Computed values

Formula; Symmetry; System; Functional; Remark; Result
α-titanium; #194; substitutional Ir atom; RPBE; the same calculation in PBEsol missed its lab check; "algebraically smallest eigenvalue of Pij, the elastic dipole tensor (positive if the crystal expands) -6.4 eV; P2, elastic dipole tensor eigenvalue with P1 ≤ P2 ≤ P3 (positive for expansion) -4.0 eV; elastic dipole tensor, max. principal value (> 0 for expansion) 1.0 eV"
interstitial H in amorphous In-Ga-Zn oxide (In:Ga:Zn = 5:1:3); -; mean over sites; DFT-HSE06; "a learned potential made the glass; not checked against measurements"; Ea,min (single proton hop to another O, q = +1) 0.74 eV
gas-phase reaction GeMe3(NH2) → GeMe2(NH2) + Me; -; -; CCSD(T)//PBE0-D3(BJ); -; bond dissociation enthalpy at 298 K 329.8 kJ mol⁻¹
Cu(hfac)2 adsorbed on Al-terminated θ-CuAl2(001) precovered with 15.9 Al per nm²; -; 1.83 nm² cell, hfac: hexafluoroacetylacetonate; rev-vdW-DF2; "this method missed its lab check on clean surfaces; it may split as it lands"; ΔE_ads (negative for stable adsorption) -4.62 eV
surface reaction CH₃CH₂CH₂CH₃_ads → CH₃CH₂CH₂CH₂_ads + H_ads on single-crystal Ir(211); -; -; rev-vdW-DF2; -; "C-H bond length in the transition state (breaking bond) 1.52 Å; imaginary frequency of the transition state (magnitude, rigid slab) 792 cm^-1; net charge on the adsorbate at the saddle point (Bader partitioning) 0.09 e; zero-point energy correction to the forward activation energy -0.09 eV"
amorphous In-Ga-Zn oxide (In:Ga:Zn = 1:3:6); -; "O atom (bonded to 1 In, 1 Ga and 2 Zn; 3.41 Å from the defect) at interstitial H (charge -1; as a hydroxyl; nearest metals Zn at 2.4 Å, Zn at 2.4 Å, Zn at 2.6 Å, Ga at 2.7 Å and Ga at 2.8 Å)"; HSE06 on r²SCAN geometries; "such values missed their lab check; a learned potential made the glass; metals trap two of the electrons, and in HSE06 such forms are almost never as stable as charge +1; includes a lasting rearrangement of the glass"; C_Q (e²qQ/h) of ¹⁷O -3.28 MHz
a-InGaZnO₄ (cooling rate 270 K/ps); -; "Zn atom (bonded to 4 O; to 3 O without the defect; 3.82 Å from the defect) at interstitial H (charge -1; as H on metal; nearest metals Zn at 1.6 Å, Zn at 1.8 Å, In at 2.7 Å, Zn at 3.2 Å and Zn at 3.6 Å)"; HSE06 on r²SCAN geometries; "such values missed their lab check; a learned potential made the glass; the structure isn't a minimum in HSE06; usually not the lowest form at this charge"; C_Q(⁶⁷Zn) 47.0 MHz
adsorbate-free α-Al₂O₃(0001); -; ordered monolayer of the sulfonic acid C12H26O3S (R-SO3H → RSO3* + H*, R = dodecyl, H* on a surface anion); optB88-vdW on rev-vdW-DF2 geometries; this kind of calculation missed its lab check; molecular areal density of lowest energy per molecule (candidates 2.56, 3.41 and 5.11) 3.41 molecules/nm²
gas-phase reaction SiH2(NMe2)2 → SiH3(NMe2) + MeN=CH2; -; -; transition-state theory on ωB97M(2)//PBE0-D3(BJ); not checked against measurements; "log10 of the HPL rate constant k∞ in s⁻¹ at 200 °C -20.3; log10 of the HPL rate constant k∞ in s⁻¹ at 300 °C -14.4; log10 of the HPL rate constant k∞ in s⁻¹ at 400 °C -10.3"
LaPdSb2; P4/nmm; r2SCAN structure; r²SCAN with spin–orbit coupling; without dispersion, so weakly bound layers or chains may lie too far apart; "(ρ₀λ)_a, constant mean free path 14.6 ×10⁻¹⁶ Ω m²; ρ₀λ product along c (constant mean free path approximation) 69.3 ×10⁻¹⁶ Ω m²; ρλ product (constant mean free path, from the direction-averaged conductivity) 19.8 ×10⁻¹⁶ Ω m²"
lone Rh adatom at a square-microfaceted A step on Ru(0001); -; -; transition-state theory on PBEsol; the same calculation in r2SCAN+rVV10 missed its lab check on barriers; "per-path rate constant for interlayer hopping down the step at 25 °C 0.0013 s⁻¹; per-path rate constant for interlayer hopping down the step at 100 °C 1.6 s⁻¹; per-path rate constant for interlayer hopping down the step at 250 °C 5100 s⁻¹; per-path rate constant for interlayer hopping down the step at 400 °C 450000 s⁻¹"
ligand substitution in aqueous medium ([B(OH)₃] + C₄H₆O₆ ⇄ [B(C₄H₄O₆)(OH)] + 2 H₂O); -; ligand, in any protonation state: L-tartrate; ωB97M-V/C-PCM//B3LYP-D4 with no outer waters; not checked against measurements, and ωB97M-V/SMD's mean absolute error on binding constants is 8.1 log units; log K value for the reaction at 25 °C -3.4
α-cristobalite SiO₂(101) with 4.9 Q3 silanols (single Si-OH) per nm²; -; "reaction O-Hf(NEtMe)3* + H2O + H2O → O-Hf(NEtMe)2(OH)* + HNEtMe + H2O (co-reactant's ligand exchange; following O-H* + Hf(NEtMe)4 → O-Hf(NEtMe)3* + HNEtMe; the grafted Hf is bonded to one O and one OH of the surface), cell cross-section 1.63 nm² parallel to the surface"; transition-state theory on rev-vdW-DF2//r²SCAN+rVV10; "r2SCAN+rVV10 missed its lab check on barriers; the products lie above the transition state"; "log k (base 10, s⁻¹) referenced to the adsorbed state, T = 100 °C 7.5; log k (base 10, s⁻¹) referenced to the adsorbed state, T = 200 °C 8.3; log k (base 10, s⁻¹) referenced to the adsorbed state, T = 300 °C 8.8; log k (base 10, s⁻¹) referenced to the adsorbed state, T = 400 °C 9.1"
β-Si₃N₄(0001) surface with 6.0 NH₂/nm² and 6.0 NH/nm²; -; reaction N-H* + Si(nPr)(OMe)3 → N-Si(nPr)(OMe)2* + MeOH (first ligand exchange), cell cross-section 1.50 nm² parallel to the surface; r²SCAN+rVV10; -; "Bader charge of the reacting N atom at the transition state -1.86 e; Bader charge of the reacting H atom at the transition state 0.54 e; Bader charge of the reacting Si atom at the transition state 3.16 e; Bader charge of the reacting O atom at the transition state -1.24 e"
SiO2 on Si3N4; -; "Si atom (bonded to 4 N at 1.68 to 1.82 Å; 0.0 Å from the defect's centre; 6.4 Å into the amorphous Si3N4 from the interface) at a Si dangling bond (backed by three N) (charge +1; 6.4 Å into the amorphous Si3N4 from the interface) in a stack"; HSE06 ΔSCF; "atoms' shifts narrowly missed their lab check; one small model of the interface; the frozen core made Si's shifts 12% too large in test molecules"; Si 2p CLS vs. mean BE inside defect-free a-Si₃N₄ 0.87 eV
clean NiAl(110) surface; -; "surface Ni atom (bonded to 6 Al and 4 Ni, and to F of the adsorbate; 0.2 Å below the adsorbate-free surface's top heavy atom; one of 2 alike) beside reacted SF4 (split into S (on Al and Ni), 2 × F (on Al and Ni) and 2 × F (on Al)), coverage = 1.08/nm2"; RPBE ΔSCF on r²SCAN+rVV10 geometries; "its lab check passed, but had no case like this; other products may be lower"; "EB(Ni 2p3/2) (EF = 0, calibrated to one experimental line) 852.29 eV; binding energy offset of the nickel 2p3/2 photoemission peak from the substrate's own peak -0.58 eV"
free-standing pristine h-BN monolayer with one Ru adatom; -; as adsorbed; r²SCAN+rVV10; -; "atoms-in-molecules (AIM) charge on Ru 0.23 e; atomic moment of ruthenium by Hirshfeld analysis 1.85 Bohr magnetons; total magnetization 2 Bohr magnetons; nearest-neighbor Ru–B distance 2.29 Å; nearest-neighbor Ru–N distance 2.36 Å"
Lu-substituted Al₀.₇₅Sc₀.₂₅N in the layered hexagonal phase, kept flat, with Lu at 2.08% cation-site occupancy; -; stress-free, Al₃₅Sc₁₂LuN₄₈ SQS supercell, one configuration; r²SCAN+rVV10; -; "Bader charge of Al (average) 2.51 e; Bader charge of Sc (average) 1.88 e; Bader charge of Lu (average) 1.91 e; Bader charge of N (average) -2.34 e"
amorphous ZrO2 between TiN(001) electrodes; -; "O atom (bonded to 1 Ti at 2.07 Å and 3 Zr at 2.11 to 2.16 Å; 2.0 Å into the amorphous ZrO2 from the electrode's outer plane) in a stack"; LAK ΔSCF on r²SCAN geometries; "atoms' shifts narrowly missed their lab check; one small model of the interface; the stack has a lower, rebuilt form; the shift's zero is unsure by a few tenths of an eV"; O 1s peak shift toward higher binding energy from the average position in a-ZrO₂ at 3 to 5.5 Å from the metal surface 0.22 eV
gaseous SiF2BrI; -; name: bromodifluoroiodosilane; ωB97M-V//ωB97X-D3(BJ); -; "Si 3s component of the MO hosting the attached electron after geometry relaxation of the anion 29 %; I 5p component of the MO hosting the attached electron after geometry relaxation of the anion 27 %; Br 4p component of the MO hosting the attached electron after geometry relaxation of the anion 18 %; Si 3p component of the MO hosting the attached electron after geometry relaxation of the anion 16 %; F 2p component of the MO hosting the attached electron after geometry relaxation of the anion 4 %; fraction of the excess-electron orbital not spanned by the occupied free-atom shells at the anion equilibrium geometry 5 %"
ferroelectric Pca2_1 Hf₀.₅Zr₀.₅O₂(001) film sandwiched between W(110) electrodes under short-circuit conditions; -; ordered-alloy slab of 8 cation planes, bcc W strained to fit the slab, abrupt single-domain approximation, polarization with respect to cubic fluorite, 1/6 O introduced per terminating cation at the upper interface; r²SCAN+rVV10; not checked against measurements; "interface-averaged electron Schottky barrier in the up-polarized state minus that in the down-polarized state 0.00 eV; energy difference between polarization states (up minus down) -0.05 J m-2; top-electrode bias that makes the up and down polarization states degenerate, to first order 0.04 V"
oxygen vacancy in amorphous Ga₂O₃; -; mean across 4 O positions with 4-fold coordination by Ga; DFT-HSE06; "a learned potential made the glass; probably too shallow; leaves out levels buried in the valence band"; occupied Kohn–Sham defect level relative to the CBM, q = 0 -2.08 eV
tetragonal Al₃Hf; #139; C in an interstitial position, Al3Ti-type structure; DFT-r2SCAN; not checked against measurements; "formation energy above that of the most favorable C site, at the Al-rich extreme where the formation energy of a native defect falls to zero 0.00 eV; formation energy above that of the most favorable C site, at the Hf-rich extreme where the formation energy of a native defect falls to zero 0.00 eV; ΔEf relative to the most stable C site (midpoint chemical potentials) 0.00 eV"
gas-phase dissociative electron attachment e⁻ + Zr(SiMe3)Cl3 → Zr(SiMe3)Cl2 + Cl⁻; -; -; PBE0-D3(BJ)//ωB97X-D3(BJ); not checked against measurements; thermochemical threshold at 0 K 1.72 eV